{"formula": "ε-Fe₃C", "case": "-2.25% biaxial strain parallel to (0001)", "xc": "PET-OMat-S (machine-learned potential)", "ΔE vs. the undeformed cell [meV per atom]": 9.604, "average in-plane stress (σxx + σyy)/2 (tensile > 0) [GPa]": -6.910}
{"formula": "NbCo₂", "sg": "No. 194", "case": "-4.5% (10-10) biaxial strain, out-of-plane dimension fixed", "xc": "r2SCAN meta-GGA", "remark": "doubtful", "ΔE vs. the undeformed cell [meV per atom]": 70.72, "average in-plane stress (σxx + σyy)/2 (tensile > 0) [GPa]": -20.60}